bare rutile TiO2(110), ordered monolayer of the thiol C4H10S (R-SH → RS* + H*, R = butyl, H* on a surface anion); optB88-vdW on rev-vdW-DF2 geometries (remark: not checked against measurements; sensitive to the slab's thickness; a small difference, which magnifies errors; at one density or more, protons moved, so the layer isn't quite the equation's product); grafting energy per additional molecule between grafting densities of 2.61 and 3.49 nm⁻² (negative = favourable): -1.6 eV
bare Cu(111) substrate, ordered monolayer of the sulfonic acid C10H5F17O3S (R-SO3H → RSO3* + ½ H2, R = 1H,1H,2H,2H-perfluorodecyl); optB88-vdW on rev-vdW-DF2 geometries (remark: not checked against measurements; a small difference, which magnifies errors); grafting energy per additional molecule between grafting densities of 2.60 and 3.04 nm⁻² (negative = favourable): -3.0 eV; grafting energy per additional molecule between grafting densities of 3.04 and 3.64 nm⁻² (negative = favourable): -3.2 eV
α-cristobalite SiO2(101) with 4.9 single silanols per nm², inhibitor layer of (dimethylamino)trimethylsilane (bound by SiMe3(NMe2) + H* → SiC3H9* + C2H7N), 1.63 nm² cell; optB88-vdW//r2SCAN+rVV10 (remark: r2SCAN+rVV10 missed its lab check on layers' densities and losses); mean reaction energy of the molecules added between 0 and 0.6 per nm²: -1.08 eV; mean reaction energy of the molecules added between 0.6 and 1.2 per nm²: -1.11 eV; mean reaction energy of the molecules added between 1.2 and 1.8 per nm²: -1.05 eV; mean reaction energy of the molecules added between 1.8 and 2.5 per nm²: -1.07 eV; mean reaction energy of the molecules added between 2.5 and 3.1 per nm²: -0.30 eV
clean TiN(100), inhibitor layer of aniline (bound by aniline → C6H6N* + ½ H2), simulation cell cross-section 1.78 nm²; r2SCAN+rVV10 (remark: this method missed its lab check on layers' densities and losses; its electronic state is in doubt); mean reaction energy of the molecules added between 3.4 and 3.9 per nm²: -0.96 eV; mean reaction energy of the molecules added between 3.9 and 4.5 per nm²: -0.97 eV; mean reaction energy of the molecules added between 4.5 and 5 per nm²: -0.23 eV
clean monoclinic HfO₂(001), ordered monolayer of the phosphonic acid C2H7O3P (R-PO(OH)2 → RPO3H* + H*, R = ethyl, H* on a surface anion); BEEF-vdW on rev-vdW-DF2 geometries (remark: not checked against measurements; a small difference, which magnifies errors; at one density or more, protons moved, so the layer isn't quite the equation's product; at one density or more, includes a rearrangement of the surface); grafting energy per additional molecule between grafting densities of 2.53 and 3.79 nm⁻² (negative = favourable): -2.1 eV
clean molybdenum (110) surface, inhibitor layer of hexamethyldisilazane (bound by SiMe3(NHSiMe3) → SiC3H10N* + SiC3H9*), simulation cell cross-section 1.54 nm²; optB88-vdW//r2SCAN+rVV10 (remark: r2SCAN+rVV10 missed its lab check on layers' densities and losses); mean reaction energy of the molecules added between 0 and 0.7 per nm²: -2.21 eV; mean reaction energy of the molecules added between 0.7 and 1.3 per nm²: -2.32 eV; mean reaction energy of the molecules added between 1.3 and 2 per nm²: 0.76 eV
hydroxylated monoclinic ZrO2(-111), with 4.5 bridging OH per nm², inhibitor layer of acetylacetone (enol) (bound by Hacac + OH* → C5H7O2* + H2O), 1.33 nm² cell; optB88-vdW//r2SCAN+rVV10 (remark: r2SCAN+rVV10 missed its lab check on layers' densities and losses); mean reaction energy of the molecules added between 0 and 0.8 per nm²: -0.98 eV; mean reaction energy of the molecules added between 0.8 and 1.5 per nm²: -1.03 eV; mean reaction energy of the molecules added between 1.5 and 2.3 per nm²: -1.07 eV; mean reaction energy of the molecules added between 2.3 and 3 per nm²: -0.57 eV; mean reaction energy of the molecules added between 3 and 3.8 per nm²: 0.31 eV
clean platinum (111) surface, inhibitor layer of bis(dimethylamino)dimethylsilane (bound by SiMe2(NMe2)2 → SiC6H17N2* + ½ H2), simulation cell cross-section 1.67 nm²; r2SCAN+rVV10 (remark: this method missed its lab check on layers' densities and losses); mean reaction energy of the molecules added between 0 and 0.6 per nm²: -2.24 eV
amorphous Al₂O₃ with 7.2×10¹⁴ OH/cm², inhibitor layer of (diethylamino)trimethylsilane (bound by SiMe3(NEt2) + H* → SiC3H9* + C4H11N), simulation cell cross-section 1.11 nm²; HSE06-D3(BJ)//r2SCAN+rVV10 (remark: r2SCAN+rVV10 missed its lab check on layers' densities and losses; one patch of a glass that a learned potential made; the slab has a lower form; this layer may not form); mean reaction energy of the molecules added between 0 and 0.9 per nm²: -1.25 eV; mean reaction energy of the molecules added between 0.9 and 1.8 per nm²: -1.24 eV; mean reaction energy of the molecules added between 1.8 and 2.7 per nm²: -1.08 eV; mean reaction energy of the molecules added between 2.7 and 3.6 per nm²: -0.39 eV
clean cobalt (0001) surface, inhibitor layer of ethanol (bound by EtOH → C2H5O* + ½ H2), simulation cell cross-section 1.47 nm²; rev-vdW-DF2//r2SCAN+rVV10 (remark: r2SCAN+rVV10 missed its lab check on layers' densities and losses); mean reaction energy of the molecules added between 0 and 0.7 per nm²: -0.83 eV; mean reaction energy of the molecules added between 0.7 and 1.4 per nm²: -0.88 eV; mean reaction energy of the molecules added between 1.4 and 2 per nm²: -0.69 eV; mean reaction energy of the molecules added between 2 and 2.7 per nm²: -0.70 eV; mean reaction energy of the molecules added between 2.7 and 3.4 per nm²: -0.73 eV; mean reaction energy of the molecules added between 3.4 and 4.1 per nm²: -0.85 eV
bare Ru(0001) substrate, ordered monolayer of the carboxylic acid C3H6O2 (R-COOH → RCOO* + ½ H2, R = ethyl); rev-vdW-DF2 (remark: not checked against measurements; a small difference, which magnifies errors); grafting energy per additional molecule between grafting densities of 3.97 and 4.54 nm⁻² (negative = favourable): -2.3 eV; grafting energy per additional molecule between grafting densities of 4.54 and 5.29 nm⁻² (negative = favourable): -1.1 eV
clean tungsten (110) surface, inhibitor layer of butylphosphonic acid (bound by BuPO3H2 → PC4H10O3* + ½ H2), simulation cell cross-section 1.48 nm²; optB88-vdW//r2SCAN+rVV10 (remark: r2SCAN+rVV10 missed its lab check on layers' densities and losses); mean reaction energy of the molecules added between 4 and 4.7 per nm²: -2.57 eV